Si–H bond oxidation in SiH3-H by aqueous ClO⁻, +3 explicit H2O, 1 M etchant, 1-step oxidation, alternative to the lowest route found; LC-ωPBE-D3(BJ)/SMD//B3LYP-D4 (remark: this method missed its lab check; only the oxidant's O transfer was searched, and its Cl transfer may be much faster); Gibbs energy barrier at 25 °C (largest rise from the reactants or any minimum reached first) 124.8 kJ/mol
reaction of the H2PO4⁻ anion with Si(CH2SiH3)(OH)2–NHSiH3 (model compound for SiCN) that cleaves the Si–N linkage in water, explicit solvation by 3 further H2O, 1 mol dm⁻³ etchant, by an associative mechanism; r²SCAN-D4/SMD//B3LYP-D4 (remark: this method missed its lab check; ωB97M-V's Si-N barriers are far below those from measured etch rates); Gibbs energy barrier at 25 °C (largest rise from the reactants or any minimum reached first) 54.3 kJ/mol; log10 of the Eyring rate per bond in s⁻¹ (25 °C, 1 mol/L of etchant) 3.3
Si–H bond-breaking reaction of the model silicon cluster SiH(SiH3)F-H with water in the aqueous phase, microsolvated by 3 additional waters, in pure water, associative channel; PBE0-D3(BJ)/SMD//B3LYP-D4 (remark: this method missed its lab check); Gibbs energy barrier at 25 °C (largest rise from the reactants or any minimum reached first) 60.6 kJ/mol; log10 of the Eyring rate per bond in s⁻¹ (25 °C, in pure water) 2.2
the aqueous cleavage of the Si-H bond of Si(OH)-H on an edge of a ten-atom cage cut from silicon and capped with H, as on a (100) face (a cluster model of silicon) by HF with H3O⁺, 3 further explicit waters, etchant at 1 mol/L, its parts already together, associative path; ωB97M-V/SMD//B3LYP-D4 (remark: this method missed its lab check); Gibbs energy barrier at 25 °C (largest rise from the reactants or any minimum reached first) 73.0 kJ/mol; log10 of the Eyring rate per bond in s⁻¹ (25 °C, 1 mol/L of preassociated etchant) 0.0